wurtzite AlN in P63mc, Si on N's site, charge -1, no free-carrier scattering, 1e20 defects/cm³ by r2SCAN + T-matrix and Boltzmann transport (remark: this method missed its lab check on dopants that give free carriers; the defect's scattering is probably a little low; the change in the bonds probably reaches beyond the atoms calculated) -> mean phonon relaxation rate due to defect scattering at 2 THz 0.98 ns⁻¹, mean phonon relaxation rate due to defect scattering at 3 THz 7.6 ns⁻¹, mean phonon relaxation rate due to defect scattering at 4 THz 54 ns⁻¹, mean phonon relaxation rate due to defect scattering at 6 THz 180 ns⁻¹, mean phonon relaxation rate due to defect scattering at 8 THz 150 ns⁻¹, mean phonon relaxation rate due to defect scattering at 12 THz 130 ns⁻¹
cubic carbon (C) in Fd3̄m, interstitial hydrogen atom, charge -1, defect conc. 1E20 cm-3, w/o free-carrier scattering by HSE06 (partly with r2SCAN force constants) + T-matrix and Boltzmann transport (remark: the same calculation in r2SCAN missed its lab check on dopants that give free carriers; from a small supercell, whose images affect the defect strongly) -> mean phonon relaxation rate due to defect scattering at 4 THz 0.15 ns⁻¹, mean phonon relaxation rate due to defect scattering at 6 THz 0.83 ns⁻¹, mean phonon relaxation rate due to defect scattering at 8 THz 3.0 ns⁻¹, mean phonon relaxation rate due to defect scattering at 12 THz 24 ns⁻¹, mean phonon relaxation rate due to defect scattering at 16 THz 94 ns⁻¹, mean phonon relaxation rate due to defect scattering at 24 THz 59 ns⁻¹
wurtzite gallium mononitride, interstitial oxygen atom, q = +1, S = 1/2, n_def = 1 × 10²⁰ cm⁻³, no scattering by free electrons or holes by PBEsol (partly with r2SCAN force constants) + T-matrix and Boltzmann transport (remark: the same calculation in r2SCAN missed its lab check on dopants that give free carriers; the defect's scattering is probably a little low; leaves out scattering by the defect's spin or reorientation; from a small supercell, whose images affect the defect strongly) -> mean phonon relaxation rate due to defect scattering at 1 THz 0.072 ns⁻¹, mean phonon relaxation rate due to defect scattering at 1.5 THz 0.45 ns⁻¹, mean phonon relaxation rate due to defect scattering at 2 THz 2.0 ns⁻¹, mean phonon relaxation rate due to defect scattering at 3 THz 36 ns⁻¹, mean phonon relaxation rate due to defect scattering at 4 THz 81 ns⁻¹, mean phonon relaxation rate due to defect scattering at 6 THz 46 ns⁻¹
BN in F-43m, Fe on B's site, neutral, 5 unpaired electrons, 1e20 defects/cm³ by HSE06 (partly with r2SCAN force constants) + T-matrix and Boltzmann transport (remark: the same calculation in r2SCAN missed its lab check; leaves out scattering by the defect's spin or reorientation) -> mean phonon relaxation rate due to defect scattering at 3 THz 0.60 ns⁻¹, mean phonon relaxation rate due to defect scattering at 4 THz 2.7 ns⁻¹, mean phonon relaxation rate due to defect scattering at 6 THz 76 ns⁻¹, mean phonon relaxation rate due to defect scattering at 8 THz 430 ns⁻¹, mean phonon relaxation rate due to defect scattering at 12 THz 85 ns⁻¹, mean phonon relaxation rate due to defect scattering at 16 THz 110 ns⁻¹
alpha-aluminum(III) oxide in R3̄c, scandium at the aluminum position, N_defect = 1E+20 cm-3, zero defect charge by r2SCAN + T-matrix and Boltzmann transport (remark: this method missed its lab check) -> mean phonon relaxation rate due to defect scattering at 2 THz 0.20 ns⁻¹, mean phonon relaxation rate due to defect scattering at 3 THz 1.2 ns⁻¹, mean phonon relaxation rate due to defect scattering at 4 THz 5.1 ns⁻¹, mean phonon relaxation rate due to defect scattering at 6 THz 110 ns⁻¹, mean phonon relaxation rate due to defect scattering at 8 THz 100 ns⁻¹, mean phonon relaxation rate due to defect scattering at 12 THz 84 ns⁻¹
ZnInGaO4 in R3m, Na on Zn's site, ordered model, charge -1, no free-carrier scattering, 1e20 defects/cm³ by r2SCAN + T-matrix and Boltzmann transport (remark: this method missed its lab check on dopants that give free carriers; the defect's scattering is probably a little low; the change in the bonds probably reaches beyond the atoms calculated; the real, disordered material conducts heat much less well) -> mean phonon relaxation rate due to defect scattering at 0.5 THz 0.013 ns⁻¹, mean phonon relaxation rate due to defect scattering at 1 THz 0.18 ns⁻¹, mean phonon relaxation rate due to defect scattering at 1.5 THz 0.99 ns⁻¹, mean phonon relaxation rate due to defect scattering at 2 THz 2.3 ns⁻¹, mean phonon relaxation rate due to defect scattering at 3 THz 23 ns⁻¹, mean phonon relaxation rate due to defect scattering at 4 THz 18 ns⁻¹
zinc-blende GaP in F-43m, C on Ga's site, charge +1, no free-carrier scattering, 1e20 defects/cm³ by HSE06 (partly with r2SCAN force constants) + T-matrix and Boltzmann transport (remark: the same calculation in r2SCAN missed its lab check on dopants that give free carriers; the defect's scattering is probably a little low) -> mean phonon relaxation rate due to defect scattering at 0.5 THz 0.0096 ns⁻¹, mean phonon relaxation rate due to defect scattering at 1 THz 0.17 ns⁻¹, mean phonon relaxation rate due to defect scattering at 1.5 THz 1.1 ns⁻¹, mean phonon relaxation rate due to defect scattering at 2 THz 4.7 ns⁻¹, mean phonon relaxation rate due to defect scattering at 3 THz 35 ns⁻¹
zinc-blende BP in F-43m, As on P's site, neutral, 1e20 defects/cm³ by HSE06 (partly with r2SCAN force constants) + T-matrix and Boltzmann transport (remark: the same calculation in r2SCAN missed its lab check) -> mean phonon relaxation rate due to defect scattering at 1.5 THz 0.074 ns⁻¹, mean phonon relaxation rate due to defect scattering at 2 THz 0.26 ns⁻¹, mean phonon relaxation rate due to defect scattering at 3 THz 1.8 ns⁻¹, mean phonon relaxation rate due to defect scattering at 4 THz 9.5 ns⁻¹, mean phonon relaxation rate due to defect scattering at 6 THz 200 ns⁻¹, mean phonon relaxation rate due to defect scattering at 8 THz 86 ns⁻¹
beta-gallium sesquioxide, phosphorus at the oxygen position, 3-coordinated O site shared by two Ga tetrahedra, net charge -1, phosphorus shifted off the lattice site, phonon–carrier scattering omitted, N_defect = 1×10^20 cm^-3 by r2SCAN + T-matrix and Boltzmann transport (remark: this method missed its lab check on dopants that give free carriers; the defect's scattering is probably a little low) -> mean phonon relaxation rate due to defect scattering at 1.5 THz 10 ns⁻¹, mean phonon relaxation rate due to defect scattering at 2 THz 78 ns⁻¹, mean phonon relaxation rate due to defect scattering at 3 THz 110 ns⁻¹, mean phonon relaxation rate due to defect scattering at 4 THz 100 ns⁻¹, mean phonon relaxation rate due to defect scattering at 6 THz 95 ns⁻¹
c-elemental silicon, interstitial copper atom, charge +1, defect conc. 1E20 cm-3, w/o free-carrier scattering by PBEsol (partly with r2SCAN force constants) + T-matrix and Boltzmann transport (remark: the same calculation in r2SCAN missed its lab check on dopants that give free carriers) -> mean phonon relaxation rate due to defect scattering at 1 THz 0.43 ns⁻¹, mean phonon relaxation rate due to defect scattering at 1.5 THz 13 ns⁻¹, mean phonon relaxation rate due to defect scattering at 2 THz 330 ns⁻¹, mean phonon relaxation rate due to defect scattering at 3 THz 34 ns⁻¹, mean phonon relaxation rate due to defect scattering at 4 THz 57 ns⁻¹, mean phonon relaxation rate due to defect scattering at 6 THz 81 ns⁻¹
wurtzite beryllium monoxide, zinc at the beryllium position, N_defect = 1E+20 cm-3, zero defect charge by HSE06 (partly with r2SCAN force constants) + T-matrix and Boltzmann transport (remark: the same calculation in r2SCAN missed its lab check) -> mean phonon relaxation rate due to defect scattering at 3 THz 6.4 ns⁻¹, mean phonon relaxation rate due to defect scattering at 4 THz 86 ns⁻¹, mean phonon relaxation rate due to defect scattering at 6 THz 160 ns⁻¹, mean phonon relaxation rate due to defect scattering at 8 THz 67 ns⁻¹, mean phonon relaxation rate due to defect scattering at 12 THz 76 ns⁻¹, mean phonon relaxation rate due to defect scattering at 16 THz 91 ns⁻¹
ZB gallium monoarsenide, boron at the gallium position, N_defect = 1E+20 cm-3, zero defect charge by PBEsol (partly with r2SCAN force constants) + T-matrix and Boltzmann transport (remark: the same calculation in r2SCAN missed its lab check) -> mean phonon relaxation rate due to defect scattering at 0.5 THz 0.023 ns⁻¹, mean phonon relaxation rate due to defect scattering at 1 THz 0.47 ns⁻¹, mean phonon relaxation rate due to defect scattering at 1.5 THz 4.4 ns⁻¹, mean phonon relaxation rate due to defect scattering at 2 THz 24 ns⁻¹, mean phonon relaxation rate due to defect scattering at 3 THz 61 ns⁻¹, mean phonon relaxation rate due to defect scattering at 4 THz 23 ns⁻¹